First-principles data

* freestanding anatase (I41/amd) TiO₂ (100) slab with 8 cation layers, pristine surfaces, 2D lattice optimized, areas of the initial as-cut cell: r²SCAN+rVV10 (remark: not checked against measurements; these methods wrongly put other TiO2 phases below rutile) formation energy from the bulk rutile polymorph (P42/mnm) 263.5 meV per cation, E_rel of the parent bulk (ref. bulk rutile, P42/mnm) -4.3 meV per cation